DFT results

[DFT-LDA] rhombohedral Ti₄CN₃ [#166]: N(E) within ~0.4 eV of EF = 0.360 states/eV per atom
[DFT (PBEsol)] (112̄0) AlB2-type YB₂ surface, 8.2 Å film: γ_surf = 2.28 J m⁻²
[DFT (PBEsol)] monoclinic ordered Ge₀.₅Si₀.₅O₂ [#4]: volume = 14.8 Å³ per atom
[DFT (PBE)] Ge2BiSbTe5 [Cm], (010) surface, 12.1 Å film: E_vac − E_VBM = 4.34 eV